First-principles data

r²SCAN on HSE06 geometries run on monoclinic ZrO2, Al_Zr–Ta_Zr, charge -1, spin 1/2, about C1 symmetry, nucleus: O with 1 Ta at 2.02 Å and 2 Zr at 2.12 to 2.14 Å, 2.02 Å from the atom with the most spin (remark: in a test radical the isotropic part was over 25% off the all-electron value) finished: isotropic ¹⁷O hyperfine coupling a = 0.02 MHz, axial ¹⁷O hyperfine coupling b (A∥ = a + 2b) = -2.33 MHz
PBEsol on HSE06 geometries run on o-HfO2 (No. 29), Al_Hf–N_O, charge +3, spin 1/2, on the O site with 3 Hf at a mean 2.10 Å, about C1 symmetry, nucleus: O with 1 Al at 1.89 Å and 3 Hf at 2.15 to 2.26 Å, 2.59 Å from the atom with the most spin (remark: the electron may be partly the host's own) finished: isotropic ¹⁷O hyperfine coupling a = -0.09 MHz, axial ¹⁷O hyperfine coupling b (A∥ = a + 2b) = -2.23 MHz, quadrupole coupling eQVzz/h of ¹⁷O = -1.88 MHz, net spin on the atom (in its Voronoi cell) = 0.013 electrons
HSE run on α-Al2O3 (No. 167), Ca_Al–V_O, charge +2, spin 1/2, about C1 symmetry, nucleus: O with 4 Al at 1.87 to 2.01 Å, 2.52 Å from the atom with the most spin finished: isotropic ¹⁷O hyperfine coupling a = -14.2 MHz, axial ¹⁷O hyperfine coupling b (A∥ = a + 2b) = -18.0 MHz, quadrupole coupling eQVzz/h of ¹⁷O = -1.07 MHz, field-gradient asymmetry η = 0.81, net spin on the atom (in its Voronoi cell) = 0.101 electrons, net s spin on the atom (in its PAW sphere) = 0.003 electrons